DFT results

compound & case & functional & remark & isotropic ¹¹⁵In hyperfine coupling [MHz] & principal ¹¹⁵In hyperfine value (smallest in size) [MHz] & principal ¹¹⁵In hyperfine value (middle in size) [MHz] & principal ¹¹⁵In hyperfine value (largest in size) [MHz] \\
\hline
InGaZnO$_{4}$ (amorphous, quench rate = 270 K/ps) & In atom (neighbours O at 2.11, 2.16, 2.21 and 2.23 Å; nearest metal Zn at 2.86 Å; 3.44 Å from the defect) with the most spin in its sphere at an O vacancy holding one H (charge 0; as H on metal; the missing O was bonded to 1 In and 2 Ga; nearest metals Ga at 1.7 Å, Ga at 1.7 Å, Zn at 2.9 Å, In at 3.4 Å and Zn at 3.5 Å) & HSE06 on r²SCAN geometries & not checked against measurements; a learned potential made the glass; this method's Ga and In couplings were 30 to 70% too small in two measured radicals; the isotropic part lacks core polarization; this form is never the stable one in HSE06 & 4028 & 3941 & 3944 & 4200 \\
amorphous In-Ga oxide (In:Ga = 1:2) & In atom (neighbours O at 2.04, 2.13, 2.15 and 2.21 Å; nearest metal In at 3.14 Å; 3.73 Å from the defect) with the most spin in its sphere at an O vacancy holding one H (charge 0; as H on metal; the missing O was bonded to 4 In; nearest metals In at 2.0 Å, In at 2.3 Å, In at 2.4 Å, Ga at 3.4 Å and Ga at 3.6 Å) & HSE06 on r²SCAN geometries & not checked against measurements; a learned potential made the glass; it may ionize in a larger cell; this method's Ga and In couplings were 30 to 70% too small in two measured radicals; the isotropic part lacks core polarization; this form is never the stable one in HSE06 & 3711 & 3692 & 3696 & 3746 \\
amorphous oxide with a metal composition of In:Ga:Zn = 2:3:1 & In atom (neighbours O at 2.08, 2.17, 2.19, 2.27 and 2.47 Å; nearest metal Ga at 2.97 Å; 1.94 Å from the defect) at an O vacancy with one H 2.3 Å away (charge 0; as H on metal; the missing O was bonded to 2 In and 1 Ga; the metals nearest to the vacant site are Ga at 1.6 Å, In at 1.9 Å, In at 3.3 Å, In at 3.4 Å and Ga at 3.6 Å) & LAK on r²SCAN geometries & not checked against measurements; a learned potential made the glass; the isotropic part lacks core polarization; this form is never the stable one in HSE06 & 1852 & 1775 & 1777 & 2003 \\
amorphous oxide with a metal composition of In:Ga:Zn = 1:4:1 & In atom (neighbours O at 2.00, 2.05, 2.12, 2.13 and 2.56 Å; nearest metal Ga at 3.17 Å; 4.63 Å from the defect) at an O vacancy (charge +1; the missing O was bonded to 3 Ga; nearest metals Ga at 1.8 Å, Ga at 2.1 Å, Ga at 3.0 Å, Zn at 3.1 Å and Ga at 3.5 Å) & r2SCAN & not checked against measurements; a learned potential made the glass; this method's Ga and In couplings were 30 to 70% too small in two measured radicals; the isotropic part lacks core polarization; this form is never the stable one in HSE06 & 212 & 210 & 211 & 216 \\
amorphous ternary oxide containing indium and zinc in a mole ratio of 5 to 1 & In atom (neighbours O at 2.01, 2.03, 2.24 and 2.43 Å; nearest metal In at 2.99 Å; 3.12 Å from the defect) with the most spin in its sphere at an O vacancy holding one H (charge 0; as H on metal; the missing O was bonded to 3 In; nearest metals In at 2.1 Å, In at 2.1 Å, In at 2.2 Å, In at 3.1 Å and Zn at 3.5 Å) & LAK on r²SCAN geometries & not checked against measurements; a learned potential made the glass; the structure isn't a minimum in HSE06; it may ionize in a larger cell; the isotropic part lacks core polarization; this form is never the stable one in HSE06 & 2914 & 2816 & 2822 & 3105 \\
amorphous ternary oxide containing indium and zinc in a mole ratio of 1 to 1 & In atom (neighbours O at 2.05, 2.13 and 2.21 Å; nearest metal Zn at 2.95 Å; 2.86 Å from the defect) with the most spin in its sphere at an O vacancy holding one H (charge 0; as H on metal; the missing O was bonded to 2 In and 1 Zn; nearest metals Zn at 1.9 Å, In at 2.1 Å, In at 2.9 Å, In at 3.2 Å and In at 3.4 Å) & HSE06 on r²SCAN geometries & not checked against measurements; a learned potential made the glass; it may ionize in a larger cell; this method's Ga and In couplings were 30 to 70% too small in two measured radicals; the isotropic part lacks core polarization; this form is never the stable one in HSE06 & 7496 & 7401 & 7403 & 7684 \\